[r2SCAN+rVV10] monoclinic arsenic(III) selenide (space group P2_1/c), I incorporated on the Se sublattice (ISe), occupying 4e with 2 As neighbours at an average 2.43 Å: Bader charge of the I atom in charge state +1 = -0.15 e, Bader charge of the I atom in charge state 0 = -0.23 e